Computed values

Formula, Space group, System, Method, Remark, Result
IGZO, P2/m, "point defect V_O, ordered-cation model, ground-state structure for each q", DFT (r2SCAN), not checked against measurements, "relaxation volume ΔV_rel of the +2 charge state, Fermi energy at the valence band edge 7.7 Å^3; relaxation volume for q = +2, E_F at the CBM 14.1 Å^3; rate of change of the formation energy with equibiaxial tensile strain in (001), charge +2, Fermi level at the top of the valence band 91 meV/%; slope of defect formation energy vs. tensile strain, uniaxial stress along [100], charge +2, Fermi level at the valence band edge -7 meV/%"
quartz (silica), P3_221, "(F_i + Ge_Si) complex, charge 0, spin 1/2, about C1 symmetry, nucleus: Si with 4 O at 1.60 to 1.67 Å, 1.67 Å from the atom with the most spin", DD-PBE0 on HSE06 geometries, "HSE06, which gave the structure, may spread the hole too far; the isotropic part lacks core polarization", isotropic ²⁹Si hyperfine parameter A_iso 29.6 MHz; anisotropic part b of the silicon-29 hyperfine interaction (where A∥ = a + 2b) -0.64 MHz
o-hafnium oxide, Pca2_1, point defect Na_i, hybrid DFT (HSE06), -, "nearest-neighbour distance d_NN of Na (neighbour: O), charge +1 1.98 Å"